Simulation summary

| formula | functional | remark | BDE(0 K) [eV] |
|---|---|---|---|
| the gas-phase dissociation Zn(OSiH3) → Zn + SiH3O | ωB97M-V//ωB97X-D3(BJ) | not checked against measurements | 1.99 |
| gas-phase dissociation Ni(CO)2(PMe3) → Ni(CO)(PMe3) + CO | PBE0-D3(BJ)//ωB97X-D3(BJ) | not checked against measurements | 1.58 |